DFT results

1. Al1 Lu1 Nb2 O8 in Cm: r2SCAN+D3(BJ) (remark: doubtful: it includes the strain energy of another functional's geometry) mixing energy relative to AlNbO4 and LuNbO4 in the C2/m structure 70.62 meV atom⁻¹